Calculated properties

bixbyite In2O3 in Ia-3, N on O's site, charge -1, C1 symmetry by RPBE at r²SCAN's lattice => mean N–In distance (defect N to 4 In neighbours) 2.132 Å